At the r2SCAN level, a titanium atom occupying an aluminum lattice site in chalcopyrite silver aluminum telluride (10% Ti) shows a net spin moment of the cell of 1 μB and a largest spin moment on one atom of 0.966 μB.
According to r²SCAN+D3(BJ), NbWS3Se (space group Pm) has a mean spacing of the layers of 6.155 Å.
According to HSE06, the (001) face of sodium borohydride (space group #137) (11.6 Å film) has a shortest distance between two atoms of 1.220 Å.
At the PBEsol level, the (100) surface of Ta2NbGe2 (space group P4/mbm) (3.4 Å film) shows a work function of 4.52 eV.
At the HSE06 level, the (100) face of AlCuNb (space group #107) (8.6 Å film) shows a computed band gap of 0.00 eV.
According to HSE06, a neutral La-on-Nb antisite in LaNb2Al4 (space group I4/mmm) (28-atom cell) has a density of states within about 0.4 eV of the Fermi level of 0.475 states/eV per atom.
According to LDA, a germanium atom occupying an arsenic lattice site in LiSeAsS (space group #8) (1 in 8) (remark: doubtful: it includes the strain energy of another functional's geometry) has a substitution energy of -0.11 eV.
At the PBEsol level, the (001) face of TlThTe2Br (space group #11) (9.1 Å film) shows an ionization energy of 5.85 eV.
At the HSE06 level, the (100) face of Ga4Ir2Sc3 (space group #12) (8.5 Å film) shows a density of states within about 0.2 eV of the Fermi level of 0.544 states/eV per atom.
According to AM05, VIr3 (space group P63/mmc) has a density of states within about 0.4 eV of the Fermi level of 0.485 states/eV per atom.
At the PET-OMat-S (machine-learned potential) level, the (110) face of NiIrSi (space group #216) (15.4 Å film) shows a surface energy of 2.01 J/m².
At the PBEsol level, a neutral phosphorus monovacancy in PdLaGeP (space group #129) (32-atom cell, from the pure elements) shows a formation energy of 1.40 eV.
At the r²SCAN+rVV10 level, the (110) face of Al4NiIr2Ru (space group #99) (10.5 Å film) shows a density of states within about 0.2 eV of the Fermi level of 0.382 states/eV per atom.
At the MACE-MPA-0 (machine-learned potential) level, Sn2Ge3C (space group #156) (remark: without LO-TO splitting) shows a highest zone-center phonon of 463 cm⁻¹.
At the PBEsol level, the (100) surface of SrCuAsF (space group P4/nmm) (10.2 Å film) shows a computed band gap of 0.00 eV.
At the PBEsol level, the (10-11) face of Ni6HfSi6 (space group #191) (3.7 Å film) shows a density of states within about 0.2 eV of the Fermi level of 0.832 states/eV per atom.